Calculated properties

Within r²SCAN, tetragonal B2Cr4GeV in I4/mcm, tetragonal is found to have a volumetric mass density of 6.87 g cm⁻³, a ΔE vs. competing phases of 96 meV atom⁻¹, a cohesive energy per atom of 4.60 eV/atom and a total DOS at the Fermi energy of 0.60 per eV per atom. Within PBE with spin-orbit coupling, self-consistent, L10 MnPt is found to have a magnetic anisotropy energy density K (self-consistent GGA-PBE) of 0.32 MJ/m³ and an E_MCA per magnetic atom (self-consistent GGA-PBE) of 0.059 meV.